Calculated properties

## HZO (HfZrO$_{4}$) (Pc), Mg at the Hf position neighboring N at the O position, ferroelectric orthorhombic phase with alternating (001) planes of Hf and Zr, q = +2, S = 1/2, at the O site neighboring 2 Hf and 1 Zr at 2.11 Å on average, near-C1 symmetry
HSE06 results
summed spin population Σρ(Hf): 0.01 electrons
summed spin population Σρ(Mg): 0.00 electrons
summed spin population Σρ(N): 0.60 electrons
summed spin population Σρ(O): 0.38 electrons
summed spin population Σρ(Zr): 0.02 electrons

## o-hafnium oxide (Pca2$_{1}$), La at the Hf position neighboring Ta at the Hf position, q = -1, S = 1/2, approximately C1 symmetry
r2SCAN on HSE06 geometries results
remark: the electron may be partly the host's own
summed spin population Σρ(Hf): 0.08 electrons
summed spin population Σρ(La): 0.02 electrons
summed spin population Σρ(O): 0.27 electrons
summed spin population Σρ(Ta): 0.64 electrons